First-principles data

With RPBE, we obtain for an isolated Mo adatom on Cu(110) under 1.5% biaxial tensile strain (remark: not checked against measurements; the adatom is metastable, as it's lower once it enters or rearranges the surface) a minimum activation energy for surface diffusion by hopping of 0.153 eV, an E$_d$ (hopping, second easiest direction) of 1.230 eV and an energy barrier for the exchange mechanism with a surface atom of 0.177 eV.
With PBEsol, we obtain for an isolated Cu adatom on Mo(110) under 3% biaxial compressive strain (remark: not checked against measurements) a minimum activation energy for surface diffusion by hopping of 0.253 eV.
With r2SCAN+rVV10, we obtain for the Cu monomer on a monolayer of Re strained pseudomorphically to Ru(0001) (remark: not checked against measurements; the added element's arrangement is assumed) a minimum activation energy for surface diffusion by hopping of 0.138 eV.